DFT results

ωB97M-V/SMD//B3LYP-D4 predicts that the first transition state in the aqueous cleavage of the Ti-N bond of Ti(OH)3-NH2 (a cluster model of the oxidised surface of a nitride of Ti) by F⁻ (3 further explicit waters, etchant at 1 mol/L, a path on which the metal first binds the new group; at this point: Ti-F forms) has a Ti-N Wiberg bond order (bond to the leaving group) of 0.33, an intrinsic atomic orbital charge on the central Ti of 1.37 e, an intrinsic atomic orbital charge on the leaving N of -0.80 e and a Ti-F Wiberg bond order (forming bond) of 0.10.

ωB97M-V/SMD//B3LYP-D4 gives the first transition state in the aqueous cleavage of the Ti-N bond of Ti(OH)3-NH2 (a cluster model of the oxidised surface of a nitride of Ti) by HO2⁻ (keeping its O-O bond) (3 further explicit waters, etchant at 1 mol/L, a path on which the metal first binds the new group; at this point: Ti-O forms) a Ti-N Wiberg bond order (bond to the leaving group) of 0.35, an intrinsic atomic orbital charge on the central Ti of 1.36 e, an intrinsic atomic orbital charge on the leaving N of -0.80 e and a Ti-O Wiberg bond order (forming bond) of 0.03.

ωB97M-V/SMD//B3LYP-D4 predicts that the intermediate in the aqueous cleavage of the Ti-N bond of Ti(OH)3-NHTi(OH)3 (a cluster model of the oxidised surface of a nitride of Ti) by acetic acid (3 further explicit waters, etchant at 1 mol/L, a path on which the metal first binds the new group; at this point: with the bond whole and a new group other than water on the metal) has a Ti-N Wiberg bond order (bond to the leaving group) of 0.44, an intrinsic atomic orbital charge on the central Ti of 1.39 e and an intrinsic atomic orbital charge on the leaving N of -0.93 e.

ωB97M-V/SMD//B3LYP-D4 gives the third intermediate in the aqueous cleavage of the Ti-N bond of Ti(OH)3-NH2 (a cluster model of the oxidised surface of a nitride of Ti) by H2O2 (keeping its O-O bond) (3 further explicit waters, etchant at 1 mol/L, a path on which the metal first binds the new group; at this point: with the bond whole and a new group other than water on the metal) a Ti-N Wiberg bond order (bond to the leaving group) of 0.37, an intrinsic atomic orbital charge on the central Ti of 1.46 e and an intrinsic atomic orbital charge on the leaving N of -0.77 e.

ωB97M-V/SMD//B3LYP-D4 predicts that the first transition state in the aqueous cleavage of the Ti-N bond of Ti(OOH)(OH)2-NHTi(OH)3 (a cluster model of titanium nitride in peroxide) by F⁻ (3 further explicit waters, etchant at 1 mol/L, a path on which the metal first binds the new group; at this point: Ti-F forms) has a Ti-N Wiberg bond order (bond to the leaving group) of 0.40, an intrinsic atomic orbital charge on the central Ti of 1.36 e, an intrinsic atomic orbital charge on the leaving N of -0.97 e and a Ti-F Wiberg bond order (forming bond) of 0.07.

ωB97M-V/SMD//B3LYP-D4 gives aqueous Ti(OH)3-NHTi(OH)3 (before any attack on the bond shown by the dash, its lowest tautomer has a proton moved) a Ti-N Wiberg bond order (bond to the leaving group) of 0.47, an intrinsic atomic orbital charge on the central Ti of 1.41 e, an intrinsic atomic orbital charge on the leaving N of -0.95 e, a HOMO energy of -11.114 eV and a LUMO energy (may be a diffuse state) of 0.473 eV.

ωB97M-V/SMD//B3LYP-D4 predicts that the second intermediate in the aqueous cleavage of the Ti-N bond of Ti(OH)3-NHTi(OH)3 (a cluster model of the oxidised surface of a nitride of Ti) by H2O2 (keeping its O-O bond) (3 further explicit waters, etchant at 1 mol/L, a path on which the metal first binds the new group; at this point: with the bond whole and a new group other than water on the metal) has a Ti-N Wiberg bond order (bond to the leaving group) of 0.54, an intrinsic atomic orbital charge on the central Ti of 1.50 e and an intrinsic atomic orbital charge on the leaving N of -0.94 e.

ωB97M-V/SMD//B3LYP-D4 predicts that the second transition state in the aqueous cleavage of the Ti-N bond of Ti(OH)3-NH2 (a cluster model of the oxidised surface of a nitride of Ti) by F⁻ (3 further explicit waters, etchant at 1 mol/L, a path on which the metal first binds the new group; at this point: Ti-N breaks) has a Ti-N Wiberg bond order (bond to the leaving group) of 0.06, an intrinsic atomic orbital charge on the central Ti of 1.45 e and an intrinsic atomic orbital charge on the leaving N of -0.86 e.